First-principles data

According to DFT (PBEsol), CaLaPd in Cmcm, #63 has a ΔE_f of -0.50 eV per atom.
At the mBEEF level, ordered Sr0.8Ba0.2Te in I4/mmm, #139 shows a ΔE_f of -1.98 eV per atom.